At the DFT-PBEsol level, randomly distributed substitutional Zn on Ir sites in cubic Ir (Fm-3m, #225) (5.8 per 100 lattice sites) shows a ρ_calc of 21.8 g/cm^3 and a volume change relative to the perfect crystal with the same number of lattice sites (uncertainty at least 0.5 percentage points) of -0.2 %.